SnScSbTe₄, sheet | r²SCAN (remark: doubtful) | electron affinity: 3.89 eV
ordered TiNCl₀.₇₅Br₀.₂₅, sheet | PBEsol (remark: doubtful) | electron affinity: 5.94 eV
Bi₂Se₂Te, sheet, -0.8% in-plane biaxial strain | LDA | electron affinity: 4.90 eV
ordered Hf₀.₅Zr₀.₅Si₀.₅Ge₀.₅Te₄, sheet, uniaxial strain of +2% parallel to the shortest primitive vector, no Poisson relaxation | PBE | electron affinity: 4.03 eV
ScFeCl₆, sheet, -1% in-plane biaxial strain | PBE | electron affinity: 6.49 eV
YI3, sheet | PBE | electron affinity: 3.48 eV
BiInSe₃, sheet, in-plane uniaxial ε = +1.2%, ⊥ shortest lattice translation | LDA | electron affinity: 5.39 eV
WMoSeS2Te, sheet, +1.6% uniaxial strain along a shortest lattice vector | HSE06@PBE (remark: doubtful) | electron affinity: 4.14 eV
GaCl₃, sheet | r²SCAN | electron affinity: 3.78 eV
GeBi₂Se₂Te₂, sheet | LDA (remark: doubtful) | electron affinity: 5.18 eV
MoS₂, sheet, at the lattice parameters of MoSe₂ | LDA | electron affinity: 4.84 eV
In₆Se₅S, sheet | PBEsol | electron affinity: 4.40 eV
PbO, sheet, ΔL/L0 = +2.4% along the in-plane direction orthogonal to a shortest lattice vector, other dimensions clamped | HSE03 | electron affinity: 1.76 eV
SnNiBr₄, sheet | r²SCAN | electron affinity: 4.96 eV
ZnBi2Te4, sheet, +1.2% biaxial strain in its plane | HSE06@PBE | electron affinity: 4.33 eV
WS₂, sheet, +1% in-plane biaxial strain | r²SCAN | electron affinity: 4.21 eV
AsSbSe₃, sheet | PBE (remark: doubtful) | electron affinity: 4.34 eV
Pb₂NBr, sheet | HSE06 | electron affinity: 4.58 eV
CdSiCl₆, sheet | LDA | electron affinity: 4.18 eV
PtS2, sheet | r²SCAN | electron affinity: 4.63 eV
W₂MoSe₆, sheet, at the lattice parameters of W₂MoS₆ | LDA | electron affinity: 3.91 eV
GeS, sheet, +1.2% in-plane biaxial strain | PBEsol | electron affinity: 3.33 eV
GeBi₂Te₄, sheet | PBE | electron affinity: 4.27 eV
ordered In₀.₅Ga₀.₅Se, sheet | PW91 | electron affinity: 4.45 eV
ScSbTe₂Se, sheet | r²SCAN (remark: doubtful) | electron affinity: 4.67 eV
BiSbSeTe₂, sheet, +1.5% uniaxial strain along the shortest lattice vector | PBE | electron affinity: 4.48 eV
W3MoS7Te, sheet, -2.4% biaxial strain in its plane | PBE (remark: doubtful) | electron affinity: 3.48 eV
BN, sheet | PBE | electron affinity: 1.18 eV
GeSe, sheet, +3% biaxial strain in its plane | PBEsol | electron affinity: 3.64 eV
Cr₂F₃Cl₃, sheet, ΔL/L0 = +2.4% along the in-plane direction orthogonal to a shortest lattice vector, other dimensions clamped | PBE (remark: doubtful) | electron affinity: 4.68 eV
SnPtS₃Se, sheet, +6% uniaxial strain along the shortest lattice vector | PBEsol (remark: doubtful) | electron affinity: 5.14 eV
RuNiCl₆, sheet | LAK | electron affinity: 6.13 eV